Task: estimate the BEEF-vdW on rev-vdW-DF2 geometries result for an ordered monolayer of the amine C18H39N (R-NH2 → RNH2*, R = octadecyl) on adsorbate-free β-phase Mo<sub>2</sub>N(001) (3.69 molecules per nm², 2 per cell) (remark: not checked against measurements; r2SCAN+rVV10's magnetism here may be an artefact).
Answer: work function of the surface without the monolayer 4.06 eV

Task: estimate the PBEsol on HSE06 geometries result for a vanadium-for-Si substitution complexed with a S-for-C substitution in 4H-carborundum (4H polytype, charge +2, spin 1/2, on the quasi-cubic site of C and the quasi-cubic site of Si, about Cs symmetry, nucleus: Si with 4 C at 1.87 to 1.90 Å, 3.19 Å from the atom with the most spin, mean of 2 alike) (remark: the isotropic part lacks core polarization).
Answer: ²⁹Si isotropic hyperfine coupling constant -6.64 MHz and anisotropic HF interaction constant b for ²⁹Si (defined by A∥ = a + 2b) -0.48 MHz

Task: estimate the r²SCAN+rVV10 result for a cluster of 4 manganese atoms on hydroxylated monoclinic HfO<sub>2</sub>(-111) with terminal and bridging OH densities of 2.3 and 2.3 per nm² (lowest form found, unreacted with the surface) (remark: this method missed its lab check; rests on an intact structure that is metastable against reacting with the surface).
Answer: energy released per atom when isolated adatoms aggregate into the cluster (positive if exothermic) 0.59 eV, E_(N−1) + E<sub>1</sub> − E<sub>N</sub> (adsorbed clusters and isolated adatom) 0.96 eV, per-atom atomization energy of the supported cluster, to free atoms and the bare surface 1.95 eV and splitting energy into 2-atom + 2-atom adsorbed clusters 0.33 eV

Task: estimate the LAK on r²SCAN geometries result for an O atom (bonded to 3 In; 2.75 Å from the defect) at an O vacancy holding two H (charge +2; as one H on metal and a hydroxyl; the missing O was bonded to 4 In; nearest metals In at 2.2 Å, In at 2.2 Å, In at 2.2 Å, In at 2.7 Å and In at 3.8 Å) in amorphous oxide of In and Ga in the atomic ratio 3:1 (remark: such values missed their lab check; a learned potential made the glass).
Answer: ¹⁷O C_Q 2.99 MHz

Q: What does r²SCAN on r²SCAN+rVV10 geometries give for a surface Zn atom (bonded to 3 F and O, and to O of the adsorbate; 1.3 Å below the adsorbate-free surface's top heavy atom) beside reacted hexafluoroacetylacetone (enol) (split into C5HF6O2 (on Zn) and H (on O)) on fluorinated wurtzite ZnO(10-10) (F coverage 11.9 nm⁻²) (coverage 0.75 per nm²) (remark: the surface is metastable, as it has a lower form; other products may be lower)?
A: The Bader effective charge of zinc in the ground state is 1.46 e and the net Bader charge of the core-ionized zinc atom, core-hole charge included is 2.07 e.

Task: estimate the r²SCAN-D4//rev-vdW-DF2 result for solid Ta2(OiPr)8(OMe)2 (molecular crystal, space group P-1, 1 formula unit per primitive cell) (remark: the same calculation in rev-vdW-DF2 missed its lab check on differences between like compounds; melting and decomposition are ignored; this method overstates metal-organics' vapor pressures, on average over tenfold; a very soft mode may overstate the entropy and pressure).
Answer: log10 of the 100 °C saturation vapor pressure in Pa 1.8

Q: What does optB86b-vdW on r²SCAN geometries give for Ni migration by the vacancy mechanism in Ni2Si (Pnma) (self-diffusion, axes b < a < c, rich limits set by the pure elements or spontaneous vacancies, ignoring other compounds) (remark: the same calculation in r2SCAN missed its lab check; diffusion in real samples may be far faster)?
A: The activation energy of diffusion with equilibrium vacancies, Ni-rich is 2.22 eV and the activation energy of diffusion with equilibrium vacancies, Si-rich is 1.42 eV.

Q: What does rev-vdW-DF2 give for the reaction Hf(NH3)Cp2Cl* → HfCp2Cl* + NH3* on Hf/N-terminated HfN(100) (remark: this method missed its lab check)?
A: The activation energy (E<sub>a</sub>) relative to the adsorbed reactant state is 0.50 eV.